Computed values

Task: estimate the PBE+D3(BJ) result for a sheet of SnGeSSe3 [Cm] (2 layers).
Answer: cleavage energy 0.38 J/m^2

Task: estimate the PBE+D3(BJ) result for a two-dimensional structure of Janus PtSSe (2-layer slab).
Answer: cleavage energy 0.71 J/m^2

Q: What does LDA give for a two-dimensional structure of Ga2SeS [P3m1] (1-layer slab)?
A: The cleavage energy is 0.16 J/m^2.

Q: What does rVV10 give for a two-dimensional structure of BP [P63/mmc] (3-layer slab)?
A: The cleavage energy is 0.39 J/m^2.

Q: What does SevenNet-0+D3(BJ) (machine-learned potential) give for a sheet of Bi2Te3 [R-3m] (1 layer)?
A: The cleavage energy is 0.42 J/m^2.

Q: What does rev-vdW-DF2 give for a two-dimensional structure of Ge2SeTe [P21/m] (2-layer slab) (remark: doubtful: the cells may differ in a second way, such as a distortion that only some of them made, so their differences needn't come from the stated change)?
A: The cleavage energy is 0.49 J/m^2.

Task: estimate the SevenNet-0+D3(BJ) (machine-learned potential) result for a two-dimensional structure of Ga2TeSe [R3m] (1-layer slab).
Answer: cleavage energy 0.32 J/m^2

Task: estimate the PBE+D3(BJ) result for a two-dimensional structure of BiTeI [P63mc] (2-layer slab).
Answer: cleavage energy 0.32 J/m^2

Task: estimate the PBE+D3(BJ) result for a two-dimensional structure of 2H-TaS2 (1-layer slab).
Answer: cleavage energy 0.56 J/m^2

Q: What does PBE+D3(BJ) give for a two-dimensional structure of Janus SnSSe [P3m1] (4-layer slab)?
A: The cleavage energy is 0.37 J/m^2.

Q: What does LDA give for a two-dimensional structure of Ga3P3H2 [R3m] (2-layer slab)?
A: The cleavage energy is 0.32 J/m^2.

Q: What does PBE+D3(BJ) give for a two-dimensional structure of Sb2Te3 [R-3m] (1-layer slab)?
A: The cleavage energy is 0.47 J/m^2.